{"compound": "an O vacancy with added N near the interface of amorphous La2O3 on amorphous HfO2", "system": "0.5 Å into the amorphous HfO2 from interface 1", "method": "HSE06", "remark": "one site in one model; not checked against measurements", "binding energy (positive if bound) relative to a free N atom (charge 0 before and after) [eV]": 5.89, "binding energy (positive if bound) relative to a free N atom (charge -1 before and after) [eV]": 8.75, "binding energy (positive if bound) relative to a free N atom (Fermi level at the CBM of amorphous La2O3) [eV]": 8.43}
{"compound": "O vacancy with added N near the amorphous ZrO2/amorphous Al2O3 interface", "system": "0.1 angstroms inside the Al2O3 (amorphous) from interface 1", "method": "HISS", "remark": "one site in one model; not checked against measurements", "binding energy (positive if bound) relative to a free N atom (charge +1 before and after) [eV]": 4.53, "binding energy (positive if bound) relative to a free N atom (charge 0 before and after) [eV]": 6.50, "binding energy (positive if bound) relative to a free N atom (charge -1 before and after) [eV]": 8.75, "binding energy (positive if bound) relative to a free N atom (Fermi level at the CBM of amorphous ZrO2) [eV]": 8.75}
{"compound": "O vacancy with added N near the amorphous HfO2/amorphous Al2O3 interface", "system": "0.1 angstroms inside the Al2O3 (amorphous) from interface 1", "method": "HSE06", "remark": "one site in one model; a nearby site is lower; a lower state of another sort isn't counted; not checked against measurements", "binding energy (positive if bound) relative to a free N atom (charge +1 before and after) [eV]": 5.24}
{"compound": "regular Si-Si bond plus added nitrogen in the near-interface region of SiO2-covered Si(001) (model 2)", "system": "1.9 Å from interface 1 on the Si side", "method": "HSE06", "remark": "one site in one model; its rebonding leaves an atom further out short of a bond; not checked against measurements", "binding energy (positive if bound) relative to a free N atom (Fermi level at the CBM of Si) [eV]": 5.76}
{"compound": "O vacancy with added N near the interface of monoclinic HfO2(001) on amorphous SiO2", "system": "interface 2, 0.8 Å deep in the monoclinic HfO2", "method": "HSE06", "remark": "one site in one model; a lower state of another sort isn't counted; not checked against measurements", "binding energy (positive if bound) relative to a free N atom (Fermi level at mid-gap of monoclinic HfO2) [eV]": 3.82}
{"compound": "O vacancy with added N near the amorphous ZrO2/amorphous SiO2 interface", "system": "1.2 angstroms inside the ZrO2 (amorphous) from interface 1", "method": "r2SCAN", "remark": "one site in one model; not checked against measurements", "binding energy (positive if bound) relative to a free N atom (charge 0 before and after) [eV]": 5.65, "binding energy (positive if bound) relative to a free N atom (Fermi level at the CBM of amorphous ZrO2) [eV]": 8.43}